wolframite-type ScTaO4 [P2/c], Lu substituting for Ta, 25% Lu by GAM => net spin moment of the cell 2 μB, largest spin moment on one atom 0.469 μB
TaVO5 [Pnma], Mo substituting for V, 1 in 4 by r2SCAN (remark: doubtful: the moment doesn't fit the electron count, so bands are partly filled on this k-mesh) => net spin moment of the cell 0.834 μB, largest spin moment on one atom 0.358 μB
monoclinic diarsenic tritelluride, Fe substitutional on As (6-fold site), 1 in 12 by rev-vdW-DF2 (remark: doubtful: the moment doesn't fit the electron count, so bands are partly filled on this k-mesh) => net spin moment of the cell 0.762 μB, largest spin moment on one atom 0.811 μB
rhombohedral NaAgTl2F6 [R3, No. 146], O substitutional on F (2-fold site), 1 in 18 by r2SCAN+D4 => net spin moment of the cell 1 μB, largest spin moment on one atom 0.478 μB
β-moly disilicide, Gd substitutional on Mo, 1 in 9 by optPBE-vdW (remark: doubtful) => net spin moment of the cell 7.106 μB, largest spin moment on one atom 6.774 μB
InGa5Al2N8 [P-42m], neutral Al vacancy (site 2 of 2), 32-atom cell by EV93 => net spin moment of the cell 3 μB, largest spin moment on one atom 0.457 μB
monoclinic In4Ga4SSe7 [Cm, No. 8], neutral S antisite on the In site (site 3 of 4), 48-atom cell by r2SCAN+D3(BJ) => net spin moment of the cell 0.998 μB, largest spin moment on one atom 0.451 μB
tetragonal CsNa2SbSe4 [I-42m, No. 121], neutral vacant Cs site, 32-atom cell by r2SCAN+D3(BJ) (remark: doubtful: the moment doesn't fit the electron count, so bands are partly filled on this k-mesh) => net spin moment of the cell 0.789 μB, largest spin moment on one atom 0.080 μB
magnesium metagermanate ilmenite, Ru substitutional on Ge, 12.5% Ru by r2SCAN => net spin moment of the cell 2 μB, largest spin moment on one atom 1.566 μB
rhombohedral moly disulfide, Rh substitutional on Mo, 7.69% Rh by LMBJ => net spin moment of the cell 3 μB, largest spin moment on one atom 0.523 μB
K2Cu3Se4O12 [P-1], neutral O vacancy (site 3 of 6), 42-atom cell by r2SCAN (remark: doubtful: the moment doesn't fit the electron count, so bands are partly filled on this k-mesh) => net spin moment of the cell 5.733 μB, largest spin moment on one atom 0.697 μB
defect chalcopyrite ZnGa2Se4 [I-4], Bi substituting for Zn, 1 in 5 by r2SCAN => net spin moment of the cell 1 μB, largest spin moment on one atom 0.285 μB
lithium niobite (LiNbO2), Pt substitutional on Nb, 1 in 8 by r2SCAN-L => net spin moment of the cell 0.999 μB, largest spin moment on one atom 0.146 μB
triclinic Sr2In4O7N [P1, No. 1], close pair by r2SCAN => net spin moment of the cell 2 μB, largest spin moment on one atom 0.785 μB, interaction energy of the pair (negative for attraction) -0.025 eV
trigonal barium zinc oxysulfide [P3m1, No. 156], N substitutional on O, 1 in 9 by r2SCAN => net spin moment of the cell 1 μB, largest spin moment on one atom 0.585 μB
monoclinic BeZnTe2 [Cm, No. 8], In substitutional on Zn (site 2 of 2), 1 in 8 by PBEsol (remark: doubtful: it relaxed to a cell whose proportions differ from the given one's by over 8%) => net spin moment of the cell 0.239 μB, largest spin moment on one atom 0.050 μB
orthorhombic Sr3AsSb [Pmmn, No. 59], S substitutional on As, 1 in 6 by r2SCAN => net spin moment of the cell 0.999 μB, largest spin moment on one atom 0.042 μB
monoclinic SrTiF5 [C2/c, No. 15], neutral Ti antisite on the Sr site, 28-atom cell by r2SCAN+rVV10 => net spin moment of the cell 6 μB, largest spin moment on one atom 1.396 μB
rhombohedral MgZn6Se5Te2 [R3m, No. 160], Au substitutional on Zn (site 2 of 6), 1 in 18 by r2SCAN+rVV10 (remark: doubtful: the moment doesn't fit the electron count, so bands are partly filled on this k-mesh) => net spin moment of the cell 0.556 μB, largest spin moment on one atom 0.078 μB
tetragonal Sc2MoO6 [P42/mnm, No. 136], neutral vacant Mo site, 36-atom cell by SOGGA (remark: doubtful: the moment doesn't fit the electron count, so bands are partly filled on this k-mesh) => net spin moment of the cell 0.667 μB, largest spin moment on one atom 0.280 μB
rhombohedral SrB2MnO6 [R-3, No. 148], S substitutional on O, 1 in 24 by WC => net spin moment of the cell 12 μB, largest spin moment on one atom 2.761 μB
BaAgI3 [C2/m], neutral I vacancy (next to 2 Ag), 30-atom cell by WC (remark: doubtful: the moment doesn't fit the electron count, so bands are partly filled on this k-mesh) => net spin moment of the cell 0.652 μB, largest spin moment on one atom 0.138 μB
cadmium diiodide, Ag substitutional on Cd in a sheet, 1 in 12 by r2SCAN => net spin moment of the cell 1 μB, largest spin moment on one atom 0.180 μB
monoclinic Y2Sc5AlN8 [C2/m, No. 12], C substitutional on N (next to 4 Sc and 2 Y), 1 in 16 by PBEsol (remark: doubtful: the moment doesn't fit the electron count, so bands are partly filled on this k-mesh) => net spin moment of the cell 0.814 μB, largest spin moment on one atom 0.342 μB